Calculated properties

compound  case  theory  remark  result
a-Co82Zr7Fe5B6 (at.%)  -  r2SCAN  a learned potential made the glass; some cells are partly ordered; this method failed its lab check  phononic thermal conductivity kph at 300 K 0.91 W/mK
melt-quenched amorphous O66.67Hf33.33  substitutional sulfur on the hafnium site, site-to-site average  HSE06  this method failed its lab check; a learned potential made the glass  U_eff (q = +1) -2.78 eV; U_eff (q = 0) 2.98 eV